Li on Zn's site in Ag2ZnIn2S5 (space group Cm) was studied in r²SCAN with HSE06 band edges, where its acceptor level (0/-) above Ev equals 0.12 eV and its acceptor level (0/-) below Ec equals 1.12 eV.